ωB97M-V/C-PCM//B3LYP-D4 predicts that Hf–N bond cleavage in HfF3-NH2 (a cluster model of the oxidized hafnium nitride surface) by F⁻ in aqueous solution (3 additional explicit waters, etchant concentration 1 mol/L, via initial coordination of the entering group to the metal) (remark: this method missed its lab check; the change with temperature is unreliable; the metal has fewer neighbors than in many solids, so may react far more easily than its film; the metal may hold too few waters; ωB97M-V's barriers on metals are below measured ones) has a log10(k_Eyring/s⁻¹) per bond at 80 °C with 1 mol/L etchant of 5.4.
PBE0-D3(BJ)/SMD//B3LYP-D4 gives the aqueous cleavage of the Ga-O bond of Ga(OH)2(H2O)-OIn(OH)2(H2O) (a cluster model of an oxide of In, Ga, Zn or Sn, such as IGZO or ITO) by oxalic acid (3 additional explicit waters, etchant concentration 1 mol/L, via initial coordination of the entering group to the metal) (remark: this method missed its lab check; the change with temperature is unreliable; the metal has fewer neighbors than in many solids, so may react far more easily than its film; the metal may hold too few waters; ωB97M-V's barriers on metals are below measured ones; forms with a further bridge, which can be much lower, were left out) a log10(k_Eyring/s⁻¹) per bond at 80 °C with 1 mol/L etchant of 5.4.